Calculated properties

## Ir3TbB2 (space group P6/mmm, no. 191)
r²SCAN + SOC results
remark: The undoped crystal's own electrons and holes change the coefficient by 10 μV/K or more up to 10²¹ per cm³ at 300 K, up to 10²¹ at 600 K and up to 10²¹ at 900 K, and the second set's often at heavier doping and lower temperature too. Those values, of which some even have their sign reversed, hang on the overlap, and on giving electrons and holes the same relaxation time. r2SCAN can close a real gap. In the DFT code and without spin-orbit coupling, HSE06 gives these bands no gap
S_undoped(300 K) with DOS scattering: -9 uV/K
S_undoped(600 K) with DOS scattering: -15 uV/K
S_undoped(900 K) with DOS scattering: -21 uV/K